SiO2(101) (α-cristobalite, 4.9 single silanols/nm²), band of the symmetric Hf-Cl stretch of Cl bonded to Hf (mixed with the skeletal bend at Hf bonded to three Cl and three O; one mode per cell) at the reacting site after the step Ta-O-H* + HfCl4 → Ta-O-HfCl3* + HCl (earlier: TaCl5 binds at O-H and loses Cl as HCl, then H2O replaces the grafted group's Cl with OH, releasing HCl (four times)), supercell cross-section 1.6 nm²
functional: r²SCAN+rVV10
remark: not checked against measurements; the product may have lower forms; less sure, as it couples to atoms that were held
per-cell infrared absorption intensity for light polarized normal to the surface: 2.9 km/mol